DFT results

NiIrF₆ [P3̄1c, trigonal] by DFT (r2SCAN) -> magnetisation 0.37 T
Ba₁₂V₄O₁₉ [C2/m, monoclinic] by DFT (r2SCAN) -> magnetisation 0.074 T, spin polarisation at Fermi level 100 %
BaRh [P63/mmc] by r2SCAN+rVV10 -> magnetisation 0.12 T, spin polarisation at Fermi level -59 %
MgTi₂(PO₄)₃ [R3̄c, rhombohedral] by DFT (r2SCAN) -> magnetisation 0.053 T
GdInI₆ [C2, monoclinic] by r2SCAN+rVV10 -> magnetisation 0.25 T
V6O13 [C2/m] by DFT (r2SCAN) -> magnetisation 0.22 T, spin polarisation at Fermi level 100 %
Co₂Se [Cmcm, orthorhombic] by r2SCAN+rVV10 -> magnetisation 0.79 T, spin polarisation at Fermi level -31 %
HfTaMn₂ [P4/mmm, tetragonal] by DFT (r2SCAN) -> magnetisation 0.11 T, spin polarisation at Fermi level -53 %
Sr₂AuAl [R3m, rhombohedral] by r2SCAN+rVV10 -> magnetisation 0.015 T, spin polarisation at Fermi level 12 %